DFT results

DFT-r2SCAN predicts that intermetallic Zr2Ni2Pd (No. 71) has a shear modulus of 28 GPa and a Young's modulus of 80 GPa.

DD-RSH-CAM with spin-orbit coupling gives ordered Mg0.5Zn0.5Te (No. 115) a calculated excess of the least direct gap over the band gap by DD-RSH-CAM of 0.00 eV.